Simulation summary

B3LYP-D4/C-PCM with no outer waters run on [WO2(C2H2O3)(OH)]− in water, distorted square pyramidal, singlet, ligand bound by 1 alcohol O and 1 carboxyl O; ligand, in any protonation state: glycolate finished: bond length from W to the ligand's alcohol O = 1.946 Å, bond length from W to the ligand's carboxyl O = 2.133 Å, shortest bond length from W to oxo = 1.740 Å, longest bond length from W to oxo = 1.745 Å, bond length from W to hydroxide = 1.935 Å
RPBE on rescaled r2SCAN geometries run on Ru (ruthenium metal) (space group P6_3/mmc, hexagonal), substitutional-interstitial Cu-H pair (Cu on the Ru site), periodic simulation cell of 96 sites (remark: not checked against measurements; only an order of magnitude, with no vibrational entropy) finished: log10 of the equilibrium pairing constant (the pairs' concentration over the product of the lone atoms', all per host atom, in dilute solution at 100 °C) = 1.7, log10 of the equilibrium pairing constant (the pairs' concentration over the product of the lone atoms', all per host atom, in dilute solution at 400 °C) = 1.4
r2SCAN (VASP) run on Si (silicon) (space group Fd-3m, cubic), N_Si at the (111) extrinsic stacking fault, net charge 0, dopant plus its carrier, as at high doping levels finished: Bader charge of N (on the site nearest the fault plane) = -2.1 e, shortest N-Si distance (on the site nearest the fault plane) = 2.006 Å, displacement of N off its site (on the site nearest the fault plane) = 0.01 Å, Bader charge of N (far from the fault) = -2.1 e, shortest N-Si distance (far from the fault) = 2.013 Å, displacement of N off its site (far from the fault) = 0.00 Å
HSE06 on r2SCAN geometries run on amorphous In-Ga-Zn oxide (In:Ga:Zn = 2:1:3), Zn atom (bonded to 4 O; 3.67 Å from the defect) at an O vacancy holding one H (charge -1; as H on metal; the missing O was bonded to 3 In and 1 Zn; nearest metals In at 2.0 Å, In at 2.1 Å, Zn at 2.4 Å, Zn at 3.2 Å and Zn at 3.2 Å) (remark: such values missed their lab check; a learned potential made the glass; it may ionize in a larger cell; metals trap two of the electrons, and in HSE06 such forms are almost never as stable as charge +1; includes a lasting rearrangement of the glass) finished: quadrupole coupling C_Q of ⁶⁷Zn = -23.0 MHz
HSE06 run on 4H-silicon carbide, S-vacancy pair (S_{C}–V_{Si}), 4H polytype, charge +1, spin 3/2, on the hexagonal site of Si and the quasi-cubic site of C, about Cs symmetry, nucleus: Si with 4 C at 1.85 to 1.90 Å, 1.85 Å from the atom with the most spin, mean of 2 alike (remark: a state with opposed spins is lower; the ground state is unsure) finished: net spin on the atom (in its Voronoi cell) = 0.012 electrons, net s spin on the atom (in its PAW sphere) = -0.004 electrons, net p spin on the atom (in its PAW sphere) = -0.008 electrons, net d spin on the atom (in its PAW sphere) = 0.011 electrons
r²SCAN run on C on O's site near the interface of amorphous HfO2 on amorphous InGa3Zn2O8, 1.9 Å into the amorphous InGa3Zn2O8 from interface 1 (remark: one site in one model; a metastable level in HSE06; the glass itself may hold the carrier; includes a wider rearrangement of the stack; the same calculation in HSE06 missed its lab check) finished: transition level above valence band of amorphous InGa3Zn2O8 (+3/+2) = 1.59 eV, transition level above valence band of amorphous InGa3Zn2O8 (+1/0) = 1.62 eV
PBE0-D3(BJ)//ωB97X-D3(BJ) run on ligand redistribution MoO2(CH3)Br(g) + Al(CH3)3(g) → MoO2(CH3)2(g) + Al(CH3)2Br(g) (remark: not checked against measurements; the saddle lies below the separated products; a lower saddle may exist) finished: activation enthalpy at 298 K (from separated reactants, singlet path) = -46.0 kJ/mol
r²SCAN run on MoSi2 (molybdenum disilicide) (space group I4/mmm, tetragonal), cleavage along a (001) plane doped with C at Si sites, C11b, C areal density 2.44 atoms/nm², i.e. 1 per 4 primitive cells of the cleavage plane, no net charge, cleavage between layers separated by 1.33 Å, symmetric Si termination (remark: not checked against measurements) finished: change in the relaxed work of separation per C atom (its segregation energy from the crystal to the new surface, negative if it embrittles) = -2.31 eV, relative change in the relaxed work of separation (from the pure crystal's) = -18.3 %, relaxed work of separation (both faces together) = 4.02 J/m²
r2SCAN+rVV10 run on (111)-oriented polar orthorhombic Hf0.5Zr0.5O2 (space group Pca2_1) between short-circuited (0001)-oriented ruthenium electrodes, 6 cation planes thick, ordered alloy, hcp Ru strained to fit the film, abrupt single-domain model, polarization counted from cubic fluorite, with Hf in place of all the outermost cations at its top interface, polarized toward the top interface (remark: not checked against measurements) finished: out-of-plane electric field in the film (negative if it opposes the polarization) = 0.8 MV/cm
LAK with a full core hole on r2SCAN geometries run on amorphous oxide of In and Zn in the atomic ratio 1:1, hydroxyl's O at interstitial H (charge +1) (remark: such values missed their lab check; a learned potential made the glass; some sites aren't minima in HSE06; some sites include a lasting rearrangement of the glass) finished: onset of the O K-edge absorption (where the cross-section reaches 0.25 Mb, with 1 eV broadening, calibrated to ZnO's measured peak, mean over 28 sites) = 533.21 eV, onset of the O K-edge absorption (where the cross-section reaches 0.25 Mb, with 1 eV broadening, calibrated to ZnO's measured peak, lowest of 28 sites) = 532.38 eV, onset of the O K-edge absorption (where the cross-section reaches 0.25 Mb, with 1 eV broadening, calibrated to ZnO's measured peak, highest of 28 sites) = 533.94 eV, scatter (1σ) of the onset of the O K-edge absorption (over 28 sites) = 0.40 eV, onset of the O K-edge absorption (where the cross-section reaches 0.25 Mb, with 1 eV broadening, calibrated to ZnO's measured peak, mean over the 9 sites where it's bonded to 2 In and 1 Zn) = 533.15 eV, onset of the O K-edge absorption (where the cross-section reaches 0.25 Mb, with 1 eV broadening, calibrated to ZnO's measured peak, mean over the 8 sites where it's bonded to 3 In) = 532.92 eV
HSE06-D3(BJ) on r2SCAN+rVV10 geometries run on one C atom on a free-standing graphene sheet bearing a Stone–Wales defect (remark: r2SCAN+rVV10 missed the one such barrier measured; bonds of the sheet break open; a trap on the path costs more to leave; only between two bound sites, not for getting free; leaving the opening costs more; changing places with one of the sheet's atoms may be far easier; partly strain, at r2SCAN+rVV10's lattice constant) finished: barrier to pass through the sheet from where it lands = 0.33 eV
r2SCAN+rVV10 with HSE06 band edges run on ordered In0.75Al0.25As (space group P-43m, cubic), Rh incorporated on the In sublattice (Rh_{In}), atomically ordered alloy finished: zero phonon line (electron capture at charge +1) = 0.62 eV, relaxation energy (electron capture at charge +1) = 0.19 eV, mean phonon energy (electron capture at charge +1) = 22 meV, lower bound on the Huang Rhys factor (electron capture at charge +1) = 8.3, classical barrier to nonradiative capture (electron capture at charge +1) = 0.26 eV, emission width at 300 K (electron capture at charge +1) = 0.24 eV
r²SCAN run on wurtzite gallium(III) nitride, Ca-Sn pair (Ca_{Ga}–Sn_{Ga}), defect charge of 0 (remark: such values missed their lab check) finished: initial-state N 1s binding-energy shift from the perfect crystal (one atom 1.3 Å from the defect's centre) = -0.40 eV, initial-state N 1s binding-energy shift from the perfect crystal (one atom 2.3 Å from the defect's centre) = -0.92 eV, initial-state N 1s binding-energy shift from the perfect crystal (mean over 2 atoms 2.6 Å from the defect's centre) = 0.46 eV, initial-state N 1s binding-energy shift from the perfect crystal (one atom 3.3 Å from the defect's centre) = -1.14 eV, initial-state N 1s binding-energy shift from the perfect crystal (one atom 3.4 Å from the defect's centre) = -1.15 eV, initial-state N 1s binding-energy shift from the perfect crystal (one atom 3.6 Å from the defect's centre) = 0.39 eV
r2SCAN+rVV10 run on WSe2 monolayer supported on a polar α-In2Se3-like Ga2Se3 monolayer, WSe2 (2×2) rotated 30° on the six-coordinate face of the polar monolayer (√3×√3), the latter strained to match and polarized away from the interface (remark: not checked against measurements) finished: electrostatic potential step (vacuum above minus below) = -1.178 V
r2SCAN on r2SCAN+rVV10 geometries run on bare Co(0001), surface Co atom (bonded to H and 9 Co, and to O of the adsorbate; 0.1 Å above the adsorbate-free surface's top heavy atom) beside the adsorbed product of the step OH* → O* + H* (earlier: OH is adsorbed alone), coverage 1.19 per nm² (remark: the product may have lower forms) finished: Bader charge of Co (ground state) = 0.33 e, Bader charge of Co (with the core hole, counting its charge) = 0.16 e, local spin moment of Co (ground state) = 1.86 μB, local spin moment of Co (with the core hole) = 0.51 μB
DD-PBE0 on HSE06 geometries run on wurtzite aluminum nitride, Ge-N pair (Ge_{Al}–N_{i}), charge +1, spin 1/2, about Cs symmetry, nucleus: N with 1 N at 1.34 Å and 3 Al at 1.85 to 2.22 Å, part of the defect, 1.34 Å from the atom with the most spin finished: isotropic ¹⁴N hyperfine coupling a = 4.72 MHz, axial ¹⁴N hyperfine coupling b (A∥ = a + 2b) = 16.1 MHz, quadrupole coupling eQVzz/h of ¹⁴N = -4.81 MHz, net spin on the atom (in its Voronoi cell) = 0.261 electrons